| Compound | Space group | Method | Enthalpy of formation [eV atom⁻¹] |
|---|---|---|---|
| PtLi4 | Im-3m | r2SCAN | -0.24 |
| Ag4Pd | Ccce | MACE-MPA-0 (machine-learned potential) | 0.21 |